r2SCAN gives Co3NiAg2Al15 [Cm] (remark: doubtful: it includes the strain energy of another functional's geometry) a heat of formation of -0.1 eV/atom.
PBEsol gives the (11-20) Co4PtNi2 surface [R3m] (film 6.4 angstroms in thickness) (remark: doubtful: the cell isn't fully relaxed) a vacuum work function of 4.7 eV.
optB86b-vdW gives Pt substituting for Pd in CaMgPd2Si2 [P-3m1] (1 in 18) a density of states N(E) averaged over approximately E_F ± 0.4 eV of 0.411 states/eV per atom.
PBEsol predicts that a substitutional gallium impurity at the platinum site (Ga_Pt) in Sc4PtAu2Zn [R-3m] (site fraction 1/4) has a density of states N(E) averaged over approximately E_F ± 0.4 eV of 0.768 states/eV per atom.
r²SCAN+SOC gives the (10-10) CdSn3Se4 surface [R-3m] (film 3.6 angstroms in thickness) (remark: doubtful: it includes the strain energy of another functional's geometry) a surface formation energy of 0.3 J/m².
PET-OMat-S (machine-learned potential) gives the (0001) surface of Ta2Mo3 [R-3m] (9.3 Å film) a surface formation energy of 3.2 J/m².
r2SCAN predicts that Ba2Ti2Fe2As4O [Fmmm] has a density of states N(E) averaged over approximately E_F ± 0.4 eV of 0.610 states/eV per atom.
r2SCAN predicts that the (101) Hf4CoP surface [P4/mcc] (film 6.1 angstroms in thickness) has an average nearest-neighbor distance of 2.586 Å, a slab thickness between the outermost nuclei of 4.642 Å and a minimum interatomic distance of 2.512 Å.
PBEsol gives TlIn2N3O6 [C2] (remark: doubtful: the cell and its end members may not have kept one structure) a mixing energy relative to TlNO2 and InNO2 in the P3121 structure of 0.731 meV atom⁻¹.
AM05 gives RuNi4 [I4/m] a density of states N(E) averaged over approximately E_F ± 0.4 eV of 1.624 states/eV per atom.
r2SCAN gives PtAu4 [I4/m] a lattice parameter a of 6.440 Å, a c lattice constant of 4.103 Å, a ρ_calc of 19.18 g/cm^3, an average nearest-neighbor distance of 2.871 Å and a minimum interatomic distance of 2.869 Å.
HSE06 gives HfTiVTa2C5 [Pm] a heat of formation of -0.8 eV/atom.
TPSS predicts that neutral interstitial titanium (Ti_i) in Ti4N3 [Cmmm] (supercell size: 28 atoms) has a density of states N(E) averaged over approximately E_F ± 0.4 eV of 0.492 states/eV per atom.
r²SCAN+D3(BJ) predicts that NbSn2Se5S [Cm] has a heat of formation of -0.6 eV/atom.
r2SCAN predicts that the (010) Ba3Pd2Cu2 surface [C2/m] (film 10.9 angstroms in thickness) has an average nearest-neighbor distance of 2.799 Å, a slab thickness between the outermost nuclei of 9.271 Å and a minimum interatomic distance of 2.423 Å.
HSEsol predicts that Cu substituting for Zn in La6CoZn2 [P-62m] (1 in 6) has a density of states N(E) averaged over approximately E_F ± 0.4 eV of 0.902 states/eV per atom.
vdW-DF-cx gives a substitutional rhenium impurity at the indium site (Re_In) (site 1 of 2) in ε-InSe (Re doping level: 25%) (remark: doubtful) a total spin moment per cell of 0.246 μ_B and a maximum site-projected spin moment of 0.218 μ_B.
MACE-MPA-0 (machine-learned potential) gives Mg8Pt2Ni [C2/m] a compression modulus of 56 GPa.
optB88-vdW predicts that a neutral B interstitial in Ca3YAl8 [P3m1] (36-atom cell) has a density of states N(E) averaged over approximately E_F ± 0.4 eV of 0.479 states/eV per atom.
r²SCAN+D3(BJ) gives the (010) BaPdCl4 surface [Pbcn] (film 12.4 angstroms in thickness) an EA of 4.2 eV.
HISS predicts that CaSb2O4 [C2/m] has a calculated VBM–CBM gap of 4.0 eV.
HSE06 predicts that the (010) YAgSnTe3 surface [P2_1/m] (film 8.5 angstroms in thickness) has an average nearest-neighbor distance of 2.880 Å, a slab thickness between the outermost nuclei of 7.597 Å and a minimum interatomic distance of 2.753 Å.
PBEsol predicts that the (100) surface of Rb3Cd2Cl7 [I4/mmm] (7.8 Å film) has an EA of 3.4 eV.
TASK gives a neutral Se vacancy (site 3 of 3) in a sheet of Hf2Pt2S3Se5 (36-atom cell) (remark: doubtful) an EA of 5.4 eV.
HSE06 gives Al8C2S3O5 [P1] a heat of formation of -1.8 eV/atom.
r2SCAN gives Pd6S [P-31c] a density of states N(E) averaged over approximately E_F ± 0.4 eV of 0.580 states/eV per atom.
HISS predicts that the (100) Li2EuGeS4 surface [I-42m] (film 9.7 angstroms in thickness) has a valence band maximum below the vacuum level of 6.5 eV.
v2-sregTM predicts that the (0001) Pt3Pd surface [P6_3/mmc] (film 7.0 angstroms in thickness) has a density of states N(E) averaged over approximately E_F ± 0.2 eV of 1.943 states/eV per atom.
PBEsol gives VFeSb [P6_3/mmc] an average volume per atom of 14 Å^3/atom.
r2SCAN predicts that a neutral cesium-site vacancy (V_Cs) in Cs2LuAgCl6 [Fm-3m] (supercell size: 40 atoms) has a total spin moment per cell of 1 μ_B and a maximum site-projected spin moment of 0.115 μ_B.
MS1 predicts that LaYNiCu [F-43m] (remark: doubtful: it includes the strain energy of another functional's geometry) has a heat of formation of -0.2 eV/atom.
PBEsol gives a substitutional phosphorus impurity at the sulfur site (P_S) in ordered BeS0.5Se0.5 [P-4m2] (site fraction 1/16) an energy of substitution of 3.0 eV.